DFT results

At the DFT-PBEsol level, the Hf4S(001) surface (P2/c, #13) (thickness t = 11.4 Å) shows a specific surface energy of 2.1 J m⁻².
According to DFT (r2SCAN), the (10-10) surface of Sr2Cu3Al6 (P-62m) (13.4 Å film) has a specific surface energy of 0.9 J m⁻².